First-principles data

[rev-vdW-DF2] TiPt2S2Se4 [Cm], sheet, 2 layers (remark: doubtful): ionization potential (IP) = 5.7 eV
[GGA-PBEsol] Cu3Au-type PtCu₃(111) slab, thickness t = 10.8 Å (remark: doubtful: it includes the strain energy of another functional's geometry): surface energy σ = 1.7 J m⁻²
[r²SCAN] monoclinic SnSi₅C₆ [C2, no. 5], neutral interstitial carbon, 36-atom simulation cell: maximum host-atom displacement = 0.652 angstrom
[r²SCAN] monoclinic ordered Ge₀.₅Si₀.₅O₂ [P2₁, no. 4]: unit cell dimension a = 4.951 angstrom, unit-cell parameter b = 8.369 angstrom, c lattice constant = 5.095 angstrom, density = 2.962 g/cm3, average nearest-neighbor distance ⟨d_NN⟩ = 1.632 angstrom, angle between the a and c axes of the conventional cell = 119.0 deg
[SevenNet-l3i5 (machine-learned potential)] orthorhombic aluminum fluoride [Cmcm, no. 63], silicon on the aluminum site (site 1 of 2), 1 out of 6: substitution energy = 4.3 eV
[HSE06] θ-alumina(100) slab, thickness t = 11.6 Å: theoretical E_g (direct) = 6.112 eV [experiment: bulk Al2O3 (hR10, R-3c): band gap = 8.7 eV (ceramic, >99% purity)]
[GGA-PBEsol] CuAl5 [Cmmm]: DOS within ~0.4 eV of E_F = 0.352 states/eV per atom
[PET-MAD-S 1.6 (machine-learned potential)] hexagonal TaSnS₂ [P6₃/mmc, no. 194], neutral vacant tin site, supercell size: 32 atoms, reference: pure elements: formation energy E_f = 0.7 eV
[r²SCAN] rhombohedral ordered In₀.₇₅Ga₀.₂₅Sb₀.₂₅P₀.₇₅ [R3m, no. 160]: theoretical band-gap energy = 0.4 eV
[SevenNet-l3i5 (machine-learned potential)] TiTaC2 [R-3m]: formation enthalpy = -0.8 eV per atom
[optB88-vdW] Ti2SiGe [P-6m2] (remark: doubtful): DOS within ~0.2 eV of E_F = 0.435 states/eV per atom
[HSE06] SnBiSbTe4 [R-3m], sheet, 1 layer (remark: doubtful: the step to a band edge, which was taken from another method's bands, may not hold here): ionization potential (IP) = 5.2 eV